First-principles data

The (001) face of orthorhombic ZrP$_2$O$_7$ in Pnnm (t$_{film}$ = 5.4 Å) was studied in PBEsol, where its E$_{vac}$ − E$_{CBM}$ equals 4.8 eV.
Within PBEsol+D3(BJ), the (100) surface of Mg2C3 in Pnnm (15.8 Å film) is found to have an E$_{vac}$ − E$_{CBM}$ of 3.4 eV.
The (11$\bar{2}$0) face of 3R-ScAgO$_2$ (t$_{film}$ = 4.8 Å) was studied in r2SCAN+D3(BJ), where its E$_{vac}$ − E$_{CBM}$ equals 2.3 eV.
Within HISS+SOC, the (100) face of tetragonal BaSrW$_2$O$_8$ in I$\bar{4}$m2 (t$_{film}$ = 7.8 Å) is found to have an E$_{vac}$ − E$_{CBM}$ of 2.0 eV.
Within r2SCAN, the (100) face of tetragonal Ba$_2$MgF$_6$ in I4/mmm (t$_{film}$ = 8.0 Å) is found to have an E$_{vac}$ − E$_{CBM}$ of 0.9 eV.
Within PBEsol, the (11$\bar{2}$0) face of trigonal Ga$_2$Al$_2$NP$_3$ in P3m1 (t$_{film}$ = 3.7 Å) is found to have an E$_{vac}$ − E$_{CBM}$ of 3.6 eV.
A sheet of InS was studied in rSCAN, where its E$_{vac}$ − E$_{CBM}$ equals 4.5 eV.
A nanosheet of orthorhombic SnS in Cmc2$_1$ (1L) was studied in OFR2, where its E$_{vac}$ − E$_{CBM}$ equals 3.1 eV. In the lab, SnS (Pnma) shows an electron affinity of 3.65 eV (single crystal, 300 K, XPS and IPES).